* TaMo, thin film exposing the (010) face, film thickness ~9 Å, {110}-oriented with respect to the parent cubic axes, Nb in place of the outermost Ta: LDA density of states within about 0.2 eV of the Fermi energy 0.856 states/eV per atom